* Zr2Co2Al (space group P4/mbm): PET-OMat-S (machine-learned potential) incompressibility 137 GPa
* Ba2CaRuFe2O9 (space group P-3m1): DFT-PBEsol incompressibility 164 GPa
* TaPt4 (space group I4/m): DFT-PBEsol incompressibility 287 GPa
* Sc5Pt4Sn (space group P4/mmm): DFT-PBEsol incompressibility 121 GPa